According to HSE, AlI3 in P21/c has a calculated band gap of 3.99 eV. At the HSE level, BaSi₂Se₅ in I4̄2d shows a calculated band gap of 3.02 eV.